Calculated properties

formula  space group  functional  lightness (L*)  a*  CIELAB yellow-blue coordinate b*  chroma in the CIE L*a*b* colour space
AuScTe2  No. 38  r²SCAN+rVV10  73  -1  0.00  1